Computed values

NbTiGe2Si2 in #5
functional: PET-OMat-S (machine-learned potential)
lowest optical phonon at the zone centre (negative if imaginary): 131.2 cm⁻¹

potassium palladium chloride (K2PdCl4) in #123
functional: PBEsol
lowest optical phonon at the zone centre (negative if imaginary): 76.91 cm⁻¹

monoclinic Li2CO3, (001) in-plane biaxial strain of +1.6%
functional: PBEsol
lowest optical phonon at the zone centre (negative if imaginary): 96.34 cm⁻¹
mean electronic relative permittivity: 2.463
long-wavelength refractive index (mean over directions): 1.569
experiment: unstrained Li2CO3 (monoclinic, C2/c): refractive index 1.43 (at 589 nm, lower of two listed values)

fluorite-type PtAl2 in Fm-3m
functional: EAM (force field)
lowest optical phonon at the zone centre (negative if imaginary): 214.8 cm⁻¹

ScInN2 in P4/mmm
functional: PET-OMat-S+D3(BJ) (machine-learned potential)
lowest optical phonon at the zone centre (negative if imaginary): 157.9 cm⁻¹

sodium lithium tantalum selenide (NaLiTa2Se6) in #155
functional: SevenNet-l3i5+D3(BJ) (machine-learned potential)
lowest optical phonon at the zone centre (negative if imaginary): -100.0 cm⁻¹

Cu2TeSe in P-6m2, -3% biaxial strain in the (0001) plane, other dimensions held
functional: MACE-MPA-0 (machine-learned potential)
remark: doubtful: it relaxed to a cell whose proportions differ from the given one's by over 8%
lowest optical phonon at the zone centre (negative if imaginary): 90.78 cm⁻¹

bismuth thallium selenide (BiTlSe2) in #166
functional: PET-OMat-S (machine-learned potential)
lowest optical phonon at the zone centre (negative if imaginary): 38.42 cm⁻¹

Al4TeSeS2 in P3m1
functional: r2SCAN+D3(BJ)
lowest optical phonon at the zone centre (negative if imaginary): 22.09 cm⁻¹

3C-SiC in F-43m, -0.5% uniaxial strain along [001]
functional: PBE+D3(BJ)
lowest optical phonon at the zone centre (negative if imaginary): 796.8 cm⁻¹

AlPbSiH in #156
functional: vdW-DF-cx
lowest optical phonon at the zone centre (negative if imaginary): -26.42 cm⁻¹

3R-WS2 in #160, at 1 GPa
functional: PET-OMAD-S+D3(BJ) (machine-learned potential)
lowest optical phonon at the zone centre (negative if imaginary): 293.0 cm⁻¹

ZrHfSi2Se8 in #119
functional: MACE-MPA-0 (machine-learned potential)
lowest optical phonon at the zone centre (negative if imaginary): -35.20 cm⁻¹

Pt2Pd intermetallic in #164
functional: PBE
lowest optical phonon at the zone centre (negative if imaginary): 66.55 cm⁻¹

CuAu-ordered InGaSb2 in P-4m2, -0.8% uniaxial strain along [100]
functional: PBEsol
lowest optical phonon at the zone centre (negative if imaginary): 41.24 cm⁻¹

ruthenium arsenide (RuAs4) in #2
functional: PET-OMAD-S (machine-learned potential)
lowest optical phonon at the zone centre (negative if imaginary): 96.60 cm⁻¹

trigonal BaSi2 in P-3m1, -4.5% biaxial strain in the (0001) plane, other dimensions held
functional: r2SCAN
lowest optical phonon at the zone centre (negative if imaginary): 150.3 cm⁻¹

Ga4PAs3 in Amm2, +3% biaxial strain in the (001) plane, other dimensions held
functional: GFN1-xTB (tight binding)
lowest optical phonon at the zone centre (negative if imaginary): 55.02 cm⁻¹

4H-ZnS in P63mc
functional: PBEsol
lowest optical phonon at the zone centre (negative if imaginary): 52.21 cm⁻¹

sylvanite (AgAuTe4)
functional: PET-OMAD-S+D3(BJ) (machine-learned potential)
remark: doubtful: it relaxed to a cell whose proportions differ from the given one's by over 8%
lowest optical phonon at the zone centre (negative if imaginary): 45.15 cm⁻¹

In2S3 in R-3m, +0.75% biaxial strain in the (0001) plane
functional: LDA
lowest optical phonon at the zone centre (negative if imaginary): -90.19 cm⁻¹

HfGe2SiO8 in #47
functional: PBEsol
lowest optical phonon at the zone centre (negative if imaginary): 90.43 cm⁻¹

Sn2N2S in #194
functional: r2SCAN
lowest optical phonon at the zone centre (negative if imaginary): -86.23 cm⁻¹

sodium antimonide (NaSb) in #123, same cell size and shape as NaBi
functional: PBEsol
lowest optical phonon at the zone centre (negative if imaginary): 95.44 cm⁻¹

Cd4SnSe5 in I4/mmm
functional: PET-OMat-S (machine-learned potential)
lowest optical phonon at the zone centre (negative if imaginary): 30.58 cm⁻¹

Au5CoSn6 in P-3m1
functional: SevenNet-0 (machine-learned potential)
lowest optical phonon at the zone centre (negative if imaginary): 22.05 cm⁻¹

MnFePtNi5 intermetallic in #123
functional: MACE-MPA-0 (machine-learned potential)
lowest optical phonon at the zone centre (negative if imaginary): 114.5 cm⁻¹

GeC, nanosheet, uniaxial strain εxx = +1.6%, x ∥ shortest lattice vector
functional: PBEsol
lowest optical phonon at the zone centre (negative if imaginary): 287.4 cm⁻¹

CSi3 in #166
functional: GFN1-xTB (tight binding)
lowest optical phonon at the zone centre (negative if imaginary): -248.0 cm⁻¹

Hf3TiO8 in Cmmm
functional: r2SCAN
lowest optical phonon at the zone centre (negative if imaginary): -273.2 cm⁻¹

rock-salt LaS, (001) in-plane biaxial strain of +1%
functional: PBE
lowest optical phonon at the zone centre (negative if imaginary): 239.0 cm⁻¹

thorium osmium boride (ThOs2B2) in #70, (010) in-plane biaxial strain of +1.5%
functional: r2SCAN
lowest optical phonon at the zone centre (negative if imaginary): 63.47 cm⁻¹